Calculations on Cd$_{12}$Li$_{3}$NaSr$_{2}$(21-30) [P-6m2, hexagonal] with r²SCAN yield a surface formation energy of 0.65 J m-2.